| Compound | Symmetry | Functional | Remark | Formation energy [eV per atom] |
|---|---|---|---|---|
| manganese platinum nickel antimonide (Mn₃PtNi₂Sb₃) | P3m1, No. 156 | AM05 | doubtful: it includes the strain energy of another functional's geometry | -0.2 |
| ScSb₂FeO₆ | R3m, No. 160 | WC | doubtful: it includes the strain energy of another functional's geometry | -1.8 |
| AgAsO₂ | P4mm, No. 99 | LDA | doubtful: it includes the strain energy of another functional's geometry | -0.6 |
| SiGe | C2/m, No. 12 | PBEsol | - | 0.0 |
| zirconium aluminum carbide (Zr₃Al₃C₅) | P6₃/mmc, No. 194 | SevenNet-0 (machine-learned potential) | - | -0.6 |
| CuAu-ordered GaInSb₂ | - | MS2 | - | -0.1 |
| barium calcium oxide (BaCaO₂) | P6̄m2, No. 187 | PBE | - | -2.5 |
| Co₂PtNi intermetallic | R3m, No. 160 | MACE-MPA-0 (machine-learned potential) | - | 0.0 |
| Pb₂SnSiO₈ | Cmm2, No. 35 | PBEsol | - | -1.5 |
| HgMgSeTe | R3m, No. 160 | WC | doubtful: it includes the strain energy of another functional's geometry | -0.6 |
| Bi₂SnP₂I₂ | R3m, No. 160 | LDA | - | -0.1 |
| MoCrSn₄ intermetallic | P6₂22, No. 180 | PBE | - | 0.1 |